First-principles data

reactant complex of the gas-phase reaction Ru(C2H5)Cp(CO)2 + Si(NH2)(OSiH3)3 → Ru(NHSi(OSiH3)3)Cp(CO)2 + C2H6, singlet; second reactant: a molecular model of an amino group on oxide; surface modeled: silicon oxynitride by ωB97X-D3(BJ) -> H-C internuclear distance for the bond formed in going from reactants to products 3.39 angstrom, bond order (Mayer) of the H–C bond formed on going from reactants to products 0.00